First-principles data

According to r2SCAN, an extra Bi atom in hydrogenated amorphous silicon nitride (SiN:H) with 20% H (charge -1, mean over cells' lowest sites) (remark: this method missed its lab check; the glass is a bond-switching model; the guest binds to a flaw of the glass in some cells) has a distance from Bi to its nearest neighbor of 2.37 Å. At the r2SCAN with HSE06 band edges level, Ni_Ga in CuAu-I Ga0.5Al0.5As (chemically ordered alloy) (remark: such peaks were too low in GaN; this method missed its lab check on levels) shows a peak photon energy emitted if electron capture by the 0 charge state is radiative of 1.01 eV. According to HSE06, F on O's site next to Zr on Si's site in alpha-quartz SiO2 in P3221 (charge 0, spin 1/2, about C1 symmetry, nucleus: Zr with 3 O at 1.92 to 1.95 Å and 1 F at 2.24 Å, part of the defect and with the most spin) (remark: hardly checked against measurements for such a metal; this charge is never the stable one; the orbital term is left out, and may be large; the isotropic part lacks core polarization) has a Zr-91 spin-dipolar hyperfine constant A_dip (A∥ = A_iso + 2A_dip) of -15.5 MHz. According to HSE06 ΔSCF on r2SCAN geometries, a Ga atom (neighbours O at 1.84, 1.84, 1.85 and 1.86 Å; nearest metal Zn at 3.02 Å; 2.39 Å from the defect) at interstitial H (charge +1; as a hydroxyl; nearest metals Ga at 2.4 Å, Zn at 2.5 Å, Ga at 3.1 Å, Ga at 3.2 Å and Ga at 3.3 Å) in non-crystalline In–Ga–Zn oxide with [In]:[Ga]:[Zn] = 1:4:1 (remark: not checked against measurements; a learned potential made the glass; includes a lasting rearrangement of the glass; without the cell's charged background, about 0.2 eV higher per unit of positive charge) has a Ga 2p XPS binding energy shift vs. the mean over Ga atoms in the defect-free film of 0.56 eV. At the DD-PBE0 on HSE06 geometries level, the Y_Al–Be_Al complex in wurtzite aluminum nitride in P6_3mc (charge 0, spin 1/2, about C1 symmetry, nucleus: Al with 4 N at 1.85 to 1.92 Å, 1.92 Å from the atom with the most spin) (remark: the isotropic part lacks core polarization) shows an a_iso(²⁷Al) of -23.2 MHz and a ²⁷Al dipolar hyperfine coupling b (A_∥ = a_iso + 2b) of 0.60 MHz. At the ωB97M-V/C-PCM//B3LYP-D4 level, the aqueous oxidation of the Ga-As bond of Ga(OH)2(H2O)-AsH2 (a cluster model of GaAs) by H2O2 (3 further explicit waters, etchant at 1 mol/L, multistep oxidation) (remark: this method missed its lab check; includes the metal's uptake of water; the metal may hold too few waters) shows a Gibbs energy of the first transition state relative to the separated reactants (Ga-O forms, Ga-O breaks and 3 H transfers, 25 °C) of 35.7 kJ/mol and a Gibbs free energy of the intermediate (bond intact, new non-water ligand on the metal) relative to the separated reactants at 25 °C of -4.5 kJ/mol. At the DD-r2SCAN level, Ca on Ga's site next to P on N's site in wurtzite GaN in P63mc (net spin 0 μB at charge +1 and 1 μB at charge 0, in a metastable form at charge 0) shows a (+1/0) level relative to the valence band maximum of 1.23 eV and a (+1/0) level's depth below the conduction band minimum of 2.46 eV. At the r2SCAN ΔSCF on r2SCAN+rVV10 geometries level, a C atom (in C2H5; bonded to 3 H and C) of reacted ZnEt2 (split into C2H5Zn (on Ge and O) and C2H5 (on Si)) on Si0.5Ge0.5(100) with Si–OH and Ge–H on every dimer, alternating sides along the dimer row (at a coverage of 0.82/nm²) (remark: its lab check passed, but had no case like this; one random arrangement of the alloy; other products may be lower) shows a C 1s binding energy (referenced to the vacuum level of the adsorbate-free surface, calibrated to one measured line) of 289.06 eV. According to r2SCAN+rVV10, one W adatom on TiN(111) fully covered with NH at the bulk-continuation N sites (remark: this method missed its lab check on metal adatoms; an idealized termination; one such structure, met by chance) has a ΔE_ads relative to the free atom, after incorporation into or rearrangement of the surface of -6.956 eV. According to r2SCAN molecular dynamics, a PKA on the O sublattice of hafnia (HfO2) (192-atom monoclinic baddeleyite cell at 0 K, a < b < c setting, β = 99°, one event with 22.6 eV transferred to an atom bound to 3 Hf, knocked approximately 3° away from [010] and 40° away from a bonded neighbour, with the O atom 2.5 Å ahead lying 1.2 Å off the initial line of flight) has a recoil atom kinetic energy after 314.28 fs of 0.13 eV, a recoil atom kinetic energy after 468.03 fs of 0.03 eV and a recoil atom kinetic energy after 704.27 fs of 0.02 eV. According to TASK, N_O defect near the interface between amorphous Al2O3 and the amorphous In3GaZn2O8 beneath it (distance from interface 1 into the amorphous In3GaZn2O8: 0.1 Å) (remark: one site in one model; a metastable level in HSE06; the glass itself may hold the carrier; includes a wider rearrangement of the stack; an unsure charge correction; its depth differs with its charge; the same calculation in HSE06 missed its lab check) has a thermodynamic charge-state transition energy (+3/+2) measured from the valence band top of amorphous In3GaZn2O8 of 1.79 eV. According to HSE06 ΔSCF on r2SCAN+rVV10 geometries, a surface N atom (bonded to 2 H and Si, and to Al of the adsorbate; donating 2 H bonds to N; 0.1 Å above the adsorbate-free surface's top heavy atom) beside intact adsorbed AlMe2Cl on β-Si3N4 (10-10) with surface densities of 4.5 nm⁻² for NH2 and 4.5 nm⁻² for NH (at a coverage of 0.76/nm²) (remark: its lab check passed, but had no case like this) has a N 1s binding energy (referenced to the vacuum level of the adsorbate-free surface, calibrated to one measured line) of 403.12 eV and a N 1s core-level shift with respect to the substrate line of 1.72 eV. At the HSE06 on r2SCAN geometries level, a Zn atom (bonded to 5 O; 3.99 Å from the defect) at an O vacancy (charge 0; the missing O was bonded to 3 In; nearest metals In at 1.6 Å, In at 2.0 Å, In at 2.4 Å, Zn at 3.1 Å and In at 3.5 Å) in non-crystalline In-Zn oxide of metal composition In:Zn = 2:1 (remark: such values missed their lab check; a learned potential made the glass) shows an electric quadrupole interaction constant C_Q(⁶⁷Zn) of -16.2 MHz. At the optB88-vdW//rev-vdW-DF2 level, Al(N(CH3)2)2(acac) adsorbed on Al-terminated NiAl(100) (acac: acetylacetonate) (remark: the same calculation in rev-vdW-DF2 missed its lab check) shows a chemisorption or physisorption energy (negative if bound) of -4.27 eV and an E_f [Al(s)/CH4(g)/H2O(g)/NH3(g)/H2(g) references] of 2.06 eV. According to ωB97M-V/SMD//B3LYP-D4, the first reaction intermediate in the aqueous-phase scission of the Si–N linkage of SiF3–NHSiH3 (modelling SiNₓ) by F⁻ (2 further explicit waters, etchant at 1 mol/L, associative path; at this point: adduct) has a Wiberg bond order (WBO) of the silicon–nitrogen bond to the leaving group of 0.78, an intrinsic atomic orbital partial charge on the central silicon atom of 2.00 e and an IAO charge on the leaving N of -1.20 e. According to DD-PBE0 on HSE06 geometries, the O_i–Hf_Al complex in alpha-aluminum oxide (charge +2, spin 1/2, about C1 symmetry, nucleus: O with 4 Al at 1.89 to 1.95 Å, 2.27 Å from the atom with the most spin) has an a_iso(¹⁷O) of -8.55 MHz, a ¹⁷O anisotropic hfi parameter (A∥ − a)/2 of -7.16 MHz, a ¹⁷O quadrupolar coupling constant C_Q of -2.63 MHz and a Voronoi spin population of the atom of 0.036 electrons.